orthorhombic aluminum tetraoxycarbide (Al4CO4) [Cmc21]
functional: DFT-r2SCAN
bulk modulus: 138 GPa

Na4SnO3 [Cc]
functional: DFT-r2SCAN
net moment: 0.00 μB/atom